Simulation summary

| Formula | Symmetry | Method | Mixing energy relative to Hg<sub>2</sub>Ge<sub>2</sub>P<sub>3</sub>As and Zn<sub>2</sub>Ge<sub>2</sub>P<sub>3</sub>As in the C2 structure [meV/atom] |
|---|---|---|---|
| As1 Ge2 Hg1 P3 Zn1 | P1 | LDA | 6.187 |